With r²SCAN, we obtain for Pd2PtGe in Fmmm a field gradient Vzz (Pt) of -18.0 ×10²¹ V/m² and a field gradient's asymmetry (Pt) of 0.54.
Calculations on RhIr2 in P-3m1 with r²SCAN yield a field gradient Vzz (Rh) of -0.64 ×10²¹ V/m², a field gradient Vzz (Ir) of 1.79 ×10²¹ V/m², a field gradient's asymmetry (Ir) of 0.00, a quadrupole coupling size (Ir) of 35.4 MHz and a highest NQR line (Ir) of 17.7 MHz.
With r²SCAN, we obtain for LaTiPt2Al in I-4m2 a field gradient Vzz (Pt) of 31.1 ×10²¹ V/m² and a field gradient's asymmetry (Pt) of 0.39.
Calculations on PtAu2Zn in P4mm with r²SCAN yield a field gradient Vzz (Pt) of 10.9 ×10²¹ V/m² and a field gradient's asymmetry (Pt) of 0.00.
Calculations on Y3Mg3PdCuAu in P-6 with r²SCAN yield a field gradient Vzz (Au) of 21.0 ×10²¹ V/m², a field gradient's asymmetry (Au) of 0.00, a quadrupole coupling size (Au) of 278 MHz and a highest NQR line (Au) of 139 MHz.
Calculations on Y4AuPTe2 in P2/m with r2SCAN+rVV10 yield a field gradient Vzz (Au) of -25.0 ×10²¹ V/m², a field gradient's asymmetry (Au) of 0.25, a quadrupole coupling size (Au) of 331 MHz and a highest NQR line (Au) of 167 MHz.
With r²SCAN, we obtain for Gd2Au2Sn in P4/mbm a field gradient Vzz (Au) of -14.0 ×10²¹ V/m² and a field gradient's asymmetry (Au) of 1.
With r²SCAN, we obtain for La3IrSn2 in Pnma a field gradient Vzz (Ir) of 52.0 ×10²¹ V/m², a field gradient's asymmetry (Ir) of 0.23, a quadrupole coupling size (Ir) of 1025 MHz and a highest NQR line (Ir) of 517 MHz.
Calculations on TaNb6Ir in Cmmm with r²SCAN yield a field gradient Vzz (Ir) of -0.87 ×10²¹ V/m² and a field gradient's asymmetry (Ir) of 0.70.
With r²SCAN, we obtain for BaAu2F8 in I422 a field gradient Vzz (Au) of -20.9 ×10²¹ V/m² and a field gradient's asymmetry (Au) of 0.00.
With r2SCAN+rVV10, we obtain for La2N in P-3m1 a field gradient Vzz (La) of -7.16 ×10²¹ V/m², a field gradient's asymmetry (La) of 0.02, a quadrupole coupling size (La) of 35.7 MHz, a highest NQR line (La) of 7.64 MHz, a field gradient Vzz (N) of 0.25 ×10²¹ V/m² and a field gradient's asymmetry (N) of 0.94.
Calculations on VAu2 in Immm with r²SCAN yield a field gradient Vzz (Au) of -14.7 ×10²¹ V/m² and a field gradient's asymmetry (Au) of 0.16.
With r²SCAN, we obtain for Ti5TaIr6 in Immm a field gradient Vzz (Ta) of 8.04 ×10²¹ V/m², a field gradient's asymmetry (Ta) of 0.26, a quadrupole coupling size (Ta) of 617 MHz and a highest NQR line (Ta) of 131 MHz.
Calculations on Au6GeBi2 in P-3m1 with r²SCAN yield a field gradient Vzz (Au) of -7.13 ×10²¹ V/m², a field gradient's asymmetry (Au) of 0.25, a quadrupole coupling size (Au) of 94.3 MHz and a highest NQR line (Au) of 47.7 MHz.
With r2SCAN+rVV10, we obtain for RbLiOsCl6 in P312 a field gradient Vzz (Li) of 0.017 ×10²¹ V/m².
With r²SCAN, we obtain for CaPt2In in P63/mmc a field gradient Vzz (Pt) of -8.30 ×10²¹ V/m² and a field gradient's asymmetry (Pt) of 0.00.